Simulation summary

Crystal; Space group; Case; Method; Remark; Result
low quartz (SiO2); -; +2% uniaxial strain along [11-20], other dimensions held; DFT (PBEsol); -; "strain energy 0.843 meV per atom; uniaxial stress (tension positive) 1.478 GPa"
Li4TaBiNb2O12; R3; +1.5% uniaxial strain along [0001]; rev-vdW-DF2; doubtful: it includes the strain energy of another functional's geometry; strain energy -0.108 meV per atom
PbO; -; two-dimensional structure, +1% biaxial strain in its plane; DFT (PBE); -; "strain energy 1.310 meV per atom; average in-plane stress (tensile positive) 0.495 N/m"
Ni3Au2Cd3; Pmmm; +1.6% biaxial strain in the (001) plane; r2SCAN meta-GGA; -; "strain energy 3.475 meV per atom; avg. in-plane stress (+ = tension) 2.162 GPa"
Ba2Si; Fm-3m; -0.75% biaxial strain in the (001) plane; CHGNet 0.3.0+D3(BJ) (machine-learned potential); -; "strain energy 0.577 meV per atom; avg. in-plane stress (+ = tension) -0.316 GPa"
Sn2HfGeSi2N8; Cm; -1.6% uniaxial strain along [001]; DFT (PBEsol); -; "strain energy 3.133 meV per atom; uniaxial stress (tension positive) -5.681 GPa"
Pb3ZrSn2O9; Pmm2; +1% biaxial strain in the (001) plane; DFT (PBEsol); -; "strain energy 2.111 meV per atom; avg. in-plane stress (+ = tension) 2.463 GPa"
LiAg3; P63/mmc; +3% biaxial strain in the (0001) plane; MS2; doubtful: it includes the strain energy of another functional's geometry; strain energy 8.617 meV per atom
WReO6; P4/mmm; +1.5% biaxial strain in the (001) plane; SevenNet-0 (machine-learned potential); -; "strain energy 12.09 meV per atom; avg. in-plane stress (+ = tension) 8.950 GPa"
Al3AsSb2; P3m1; -3% biaxial strain in the (11-20) plane; LDA (VWN); doubtful: it includes the strain energy of another functional's geometry; strain energy -4.873 meV per atom
WS2; -; two-dimensional structure, +2% biaxial strain in its plane; PET-MAD-S 1.6 (machine-learned potential); -; "strain energy 14.78 meV per atom; average in-plane stress (tensile positive) 3.889 N/m"
Hf2Ti3N5; C2/m; +2% biaxial strain in the (001) plane; PET-MAD-S 1.6 (machine-learned potential); -; "strain energy 12.27 meV per atom; avg. in-plane stress (+ = tension) 9.161 GPa"
Fe4Co; Fmmm; +2% biaxial strain in the (001) plane, other dimensions held; EAM (force field); -; "strain energy 11.43 meV per atom; avg. in-plane stress (+ = tension) 7.509 GPa"
Pt6GeSi2; P-6; -1.5% biaxial strain in the (0001) plane; PET-OMat-S (machine-learned potential); -; "strain energy 5.319 meV per atom; avg. in-plane stress (+ = tension) -3.772 GPa"
rutile SnO2; P42/mnm; +2.4% biaxial strain in the (001) plane; rigid-ion Morse (force field); -; "strain energy 16.70 meV per atom; avg. in-plane stress (+ = tension) 8.971 GPa"
SrCa3Hg2Sn2; P-4m2; -1.5% uniaxial strain along [001]; DFT (PBE); doubtful; strain energy 1.379 meV per atom